First-principles data

r²SCAN+rVV10 predicts that Ga$_{4}$GeSb$_{2}$Se (I$\bar{4}$2m) has a r2SCAN-BTE κ$_{l}$ ∥ a at 300 K of 10.08 W/(m K), a BTE-calculated b-direction phonon thermal conductivity κ$_{ph}$ at 300 K in r2SCAN of 10.08 W/(m K), a lattice thermal conductivity along [001] at 300 K obtained by solving the BTE with r2SCAN force constants of 9.41 W/(m K), a phonon MFP at 50% of cumulative κ$_{L}$ at 300 K from the Boltzmann transport equation with r2SCAN of 100.2 nm, a r2SCAN-BTE orientationally averaged lattice thermal conductivity at 300 K in the isotopically pure limit of 10.03 W/(m K) and a four-phonon (4ph) share of scattering among the phonons responsible for heat transport at 300 K from the Peierls–Boltzmann equation in r2SCAN of 11.2 %. HSE06 gives Cu$_{3}$AlSe$_{4}$ (I$\bar{4}$2m) a theoretical band gap of 0.00 eV. r²SCAN+U+rVV10 predicts that a (210) slab of LuCuO$_{3}$ (Pnma) (remark: may be polar) has a surface formation energy of 1.62 J/m^2. Boltzmann equation in r²SCAN gives RuSi4P4 (P1) a relative coherence contribution to the lattice thermal conductivity at 300 K (BTE, r2SCAN) of 0.15 %, a ratio of κ$_{L}$ in the most conductive direction to that in the least conductive at 300 K (Boltzmann transport, r²SCAN) of 1.15, a lowest directional κ$_{L}$ at 300 K (r2SCAN) of 38.0 W/(m K), a r2SCAN Boltzmann-equation mean phonon linewidth relative to frequency at 300 K of 0.27 % and an average κ$_{L}$ at 300 K (BTE, r2SCAN) of 40.80 W/(m K). Boltzmann equation in r²SCAN+U gives HoCrO4Br (P-1) (temperature: 300) a r2SCAN+U direction-averaged lattice thermal conductivity κ$_{L}$ at 300 K of 2.19 W/(m K), a r2SCAN+U BTE phonon thermal conductivity κ$_{ph}$ in the direction of poorest heat conduction at 300 K of 1.86 W/(m K), a ratio of maximum to minimum directional lattice thermal conductivity at 300 K from the Boltzmann transport equation with r2SCAN+U of 1.34, a r2SCAN+U BTE mode-averaged phonon linewidth normalized by frequency at 300 K of 3.09 % and a proportion of κ$_{lat}$ due to intermode phonon tunnelling at 300 K (Boltzmann transport, r²SCAN+U) of 11.38 %. phonons at Γ and the response to a field (r²SCAN) predicts that Zn$_{2}$Si$_{2}$SbAs$_{3}$ (C2) has a relative permittivity ε$_{r}$ (static, AMSET input) of 13.6 and a polar phonon effective energy ħω_eff of 32 meV. r2SCAN gives Zr$_{3}$AlO (Cmcm) a r2SCAN London penetration depth λ$_{L}$ in the clean limit, including any SOC correction of 65 nm, a r2SCAN superconducting coherence length in the clean limit, including any spin-orbit correction of 897 nm, an electron–phonon coupling constant times mean square phonon energy (r2SCAN, including any spin–orbit correction) of 276 meV² and a r2SCAN logarithmically averaged phonon energy ħω_log, with the spin-orbit coupling correction if any of 20.7 meV. r2SCAN gives a (110) slab of Y$_{4}$Ir$_{7}$Ga$_{6}$ (Im$\bar{3}$m) a surface formation energy of 1.71 J/m^2. r2SCAN predicts that Mg2Pt3O8 (R-3m) has a lattice thermal conductivity along the most conductive direction at 300 K (BTE, r2SCAN) of 26.53 W/(m K). anisotropic Eliashberg theory in r²SCAN predicts that LiSc$_{4}$Al$_{3}$ (R$\bar{3}$m) has a r2SCAN superconducting critical temperature from the anisotropic Eliashberg equations with any spin–orbit coupling (SOC) correction applied of 0.0 K. r²SCAN+rVV10 predicts that Ti3Mo13 (Amm2) has an average volume per atom of 15.5 Å³/atom. r2SCAN predicts that a (001) slab of Rh$_{3}$ZnAl$_{2}$ (P4/mmm) has a surface formation energy of 2.14 J/m^2.